First-principles data

According to HSE06 ΔSCF on r²SCAN geometries, a Ga atom (neighbours O at 1.81, 1.82, 1.86 and 1.90 Å; nearest metal Zn at 3.09 Å; 2.46 Å from the defect) at interstitial H (charge +1; as a hydroxyl; nearest metals Ga at 2.5 Å, Ga at 2.6 Å, In at 2.6 Å, Ga at 2.9 Å and Zn at 3.1 Å) in a-InGaZnO₄ (remark: not checked against measurements; a learned potential made the glass; without the cell's charged background, about 0.2 eV higher per unit of positive charge) has a Ga 2p core-level shift (CLS) from the mean Ga binding energy in the pristine film of 0.39 eV. At the LAK ΔSCF on r²SCAN geometries level, a Ga atom (neighbours O at 1.84, 1.88 and 1.93 Å; H at 1.59 Å; nearest metal Zn at 3.02 Å; 1.59 Å from the defect) at interstitial H (charge -1; as H on metal; nearest metals Ga at 1.6 Å, In at 2.2 Å, Zn at 2.5 Å, In at 3.4 Å and Ga at 3.5 Å) in amorphous In-Ga-Zn oxide (In:Ga:Zn = 1:1:4) (remark: not checked against measurements; a learned potential made the glass; usually not the lowest form at this charge; includes a lasting rearrangement of the glass; without the cell's charged background, about 0.2 eV higher per unit of positive charge) shows a Ga 2p core-level shift (CLS) from the mean Ga binding energy in the pristine film of 0.34 eV. According to r²SCAN ΔSCF, a Ga atom (neighbours O at 1.84, 1.90, 1.90, 2.03 and 2.06 Å; nearest metal In at 3.00 Å) in amorphous indium gallium zinc oxide with an atomic ratio of In:Ga:Zn = 5:1:3 (defect-free quenched configuration #3) (remark: not checked against measurements; a learned potential made the glass) has a Ga 2p core-level shift (CLS) from the mean Ga binding energy in the pristine film of 0.21 eV. At the PBEsol ΔSCF on r²SCAN geometries level, a Te atom occupying an O lattice site (Te_O) in β-gallium oxide (charge 0, on the O site with 3 Ga at 1.84 to 1.94 Å, atom: Ga with 3 O at 1.82 to 1.85 Å and 1 Te at 2.43 Å, 2.4 Å from the defect) (remark: such values missed their lab check, which had only other elements) shows a gallium 2p core-electron binding energy minus its value at the same site in the defect-free lattice of 0.13 eV and a Ga 2p core-level shift with respect to the site-averaged pristine bulk value of 0.19 eV. According to r²SCAN ΔSCF, Si on Ga's site in zinc-blende GaAs [F-43m] (charge +1, atom: Ga with 4 As at 2.44 to 2.49 Å, 4.0 Å from the defect) (remark: such values missed their lab check, which had only other elements; one k-point can split like atoms by about 0.3 eV) has a binding-energy shift of the Ga 2p photoemission peak from its position in the defect-free material of 0.28 eV, a Ga 2p BE shift due to initial-state effects, relative to the perfect lattice of 0.28 eV and a final-state term of the Ga 2p CLS (referenced to the defect-free bulk) of 0.00 eV. According to r²SCAN ΔSCF on HSE06 geometries, a Ga atom (bonded to 3 As at 2.38 to 2.44 Å; 3.2 Å from the defect's centre; 3.9 Å into the In0.5Ga0.5As from the interface) at an As vacancy (charge +1; 1.9 Å into the In0.5Ga0.5As from the interface) in a stack of cation-terminated In₀.₅Ga₀.₅As(001)/Al₂O₃ heterostructure (remark: atoms' shifts narrowly missed their lab check; one small model of the interface; the alloy is an ordered stand-in) has a shift in the gallium 2p core-electron binding energy from its mean inside the pristine In₀.₅Ga₀.₅As of 0.41 eV. At the LAK ΔSCF on r²SCAN geometries level, a Ga atom (with a share of the trapped electrons; neighbours O at 1.85, 1.88 and 2.08 Å; nearest metal In at 2.65 Å; 3.49 Å from the defect) at interstitial H (charge -1; as a hydroxyl; nearest metals Ga at 2.4 Å, In at 2.4 Å, Ga at 2.6 Å, Ga at 2.7 Å and Ga at 3.3 Å) in amorphous indium gallium zinc oxide with an atomic ratio of In:Ga:Zn = 1:4:1 (remark: not checked against measurements; a learned potential made the glass; metals trap two of the electrons, and in HSE06 such forms are almost never as stable as charge +1; includes a lasting rearrangement of the glass; without the cell's charged background, about 0.2 eV higher per unit of positive charge) shows a Ga 2p core-level shift (CLS) from the mean Ga binding energy in the pristine film of -0.75 eV. At the HSE06 ΔSCF on r²SCAN geometries level, a Ga atom (neighbours O at 1.91, 1.93, 1.93, 1.96 and 1.97 Å; nearest metal Zn at 2.77 Å; 3.17 Å from the defect) at interstitial H (charge +1; as a hydroxyl; nearest metals Zn at 2.5 Å, Zn at 2.5 Å, Zn at 2.7 Å, Zn at 2.9 Å and Zn at 3.2 Å) in Ga-Zn-O in the amorphous phase (Ga:Zn at. ratio 1:2) (remark: not checked against measurements; a learned potential made the glass; includes a lasting rearrangement of the glass; without the cell's charged background, about 0.2 eV higher per unit of positive charge) shows a Ga 2p core-level shift (CLS) from the mean Ga binding energy in the pristine film of -0.14 eV.